Simulation summary

Zn₂OCl₂ (space group Fddd), +0.5% [001] uniaxial strain by LDA -> electron effective mass 0.30 electron masses
Tl₂O₆BrCl (space group R3m) by r²SCAN0+SOC (remark: doubtful: it relaxed to a cell whose proportions differ from the given one's by over 8%) -> volume 17 Å³ per atom
Mg₃Pb₃Se₂Te₄ (space group Cm) by GGA-PBEsol -> mean distance from the Pb site to its 4 nearest neighbours 3.040 Å
intermetallic IrAuCu₄ (space group Pmmm) by GGA-PBEsol -> volume 13 Å³ per atom